Calculated properties

According to LDA, the (110) surface of BaHg2 (space group Imma) (10.8 Å film) (remark: doubtful: it includes the strain energy of another functional's geometry) has a surface energy of 0.69 J/m².

At the LDA level, the (110) face of Sc4TiIn5 intermetallic (space group P4/mmm, #123) (6.6 Å film) (remark: doubtful: it includes the strain energy of another functional's geometry) shows a surface energy of 1.34 J/m².